Calculated properties

[MACE-MPA-0 (machine-learned potential)] ScGa2AlO6 (R3), neutral Al-on-Sc antisite, 40-atom cell, from the pure elements: defect formation energy = 1.36 eV
[LAK] alpha-quartz SiO2 (P3_221, trigonal), Ga-on-Si substitution (Ga_Si), 16.7% Ga: total spin moment ms of the cell = 1 Bohr magnetons, largest atomic spin magnetic moment = 0.206 Bohr magnetons